{"compound": "Co7Ge", "space_group": "Fm-3m", "method": "PBEsol+SOC", "density of states within about 0.2 eV of the Fermi level [states/eV per atom]": 1.355, "largest spin moment on one atom [μB]": 1.632, "largest orbital moment on one atom, in size [μB]": 0.078}
{"compound": "Heusler GaNi2Ta", "method": "DFT-PBEsol", "density of states within about 0.2 eV of the Fermi level [states/eV per atom]": 0.544, "mean Fermi velocity [10⁵ m/s]": 3.688, "shear modulus (Hill average) [GPa]": 45.57, "Young's modulus (Hill average) [GPa]": 127.7, "elastic constant C11 [GPa]": 234.3, "elastic constant C12 [GPa]": 205.3}
{"compound": "SnTaSe2", "space_group": "#187", "system": "uniaxial strain ε = -0.75% along [1-100]", "method": "v2-sregTM", "density of states within about 0.2 eV of the Fermi level [states/eV per atom]": 0.407, "mean Fermi velocity [10⁵ m/s]": 5.243}
{"compound": "NiIr5", "space_group": "#123", "method": "OFR2", "density of states within about 0.2 eV of the Fermi level [states/eV per atom]": 1.009}